First-principles data

OH-terminated amorphous HfO₂ (6.7 OH nm⁻²), dichlorobis(cyclopentadienyl)hafnium adsorbed on a full inhibitor layer of acetylacetone (enol) (bound by Hacac + OH* → C5H7O2* + H2O; 3.3 per nm²), less one molecule per cell,, cell footprint 1.19 nm² by optB88-vdW//r2SCAN+rVV10 (remark: not checked against measurements; one patch of a glass that a learned potential made) => molecular E_ads, negative for exothermic adsorption -0.85 eV
Ge-substituted ZrO₂ (monoclinic, P21/c) with a Ge cation fraction of 6.25%, εxx = εyy = +2% referred to the polar phase's (111) plane, this phase's own lowest-energy orientation, one SQS realization, Zr₃₀Ge₂O₆₄ by DFT (LDA) (remark: not checked against measurements; the polar phase is strongly distorted) => energy difference from the polar Pca2_1 film, E − E_film(Pca2_1) 0.1 meV per formula unit